Simulation summary

According to the Boltzmann equation for a metal (on r2SCAN's electron-phonon coupling, with PBEsol's spin-orbit correction), HfTiN2 (space group No. 123) has a conduction-electron mean free path at 300 K calculated with r2SCAN plus any correction for spin-orbit interaction of 3.0 nm, a phonon-limited electrical resistivity at 300 K of 23.46 uOhm cm, an electrical resistivity of a square nanowire 8 nm wide at 300 K (r2SCAN, with any SOC correction) of 25.1 uOhm cm, a Drude relaxation time at 300 K (r2SCAN, with any spin-orbit correction) of 3.4 fs, a resistivity anisotropy ρ_max/ρ_min (r2SCAN, with any spin-orbit correction) of 1.24 and a phonon-limited resistivity at 300 K along the most conductive direction (r2SCAN, with any spin-orbit correction) of 20.45 uOhm cm. At the the Boltzmann equation for a metal (on r2SCAN's electron-phonon coupling, with PBEsol's spin-orbit correction) level, Sc2BiS (space group No. 166) shows a conduction-electron mean free path at 300 K calculated with r2SCAN plus any correction for spin-orbit interaction of 3.4 nm, an intrinsic (phonon-limited) resistivity ρ_e-ph at T = 300 K (r²SCAN plus SOC correction, if any) of 59.10 uOhm cm, an electrical resistivity of a square nanowire 8 nm wide at 300 K (r2SCAN, with any SOC correction) of 62.2 uOhm cm, a Drude relaxation time at 300 K (r2SCAN, with any spin-orbit correction) of 7.3 fs, a maximum-to-minimum directional resistivity ratio of 2.82 and a minimum eigenvalue of the electron-phonon resistivity tensor ρ_e-ph at 300 K of 46.40 uOhm cm. At the phonons alone in r2SCAN, at 300 K level, YZrPd6 (space group No. 194) shows a conduction-electron mean free path at 300 K calculated with r2SCAN plus any correction for spin-orbit interaction of 42.4 nm and an intrinsic (phonon-limited) resistivity ρ_e-ph at T = 300 K (r²SCAN plus SOC correction, if any) of 5.80 uOhm cm. At the phonons alone in r2SCAN, at 300 K level, Mg4RhPd (space group P4/mmm) shows a conduction-electron mean free path at 300 K calculated with r2SCAN plus any correction for spin-orbit interaction of 20.2 nm and an intrinsic (phonon-limited) resistivity ρ_e-ph at T = 300 K (r²SCAN plus SOC correction, if any) of 6.99 uOhm cm. At the phonons alone in r2SCAN, at 300 K level, Mg2ZrAlB8 (space group No. 191) shows a conduction-electron mean free path at 300 K calculated with r2SCAN plus any correction for spin-orbit interaction of 31.9 nm and a phonon-limited electrical resistivity at 300 K of 7.27 uOhm cm.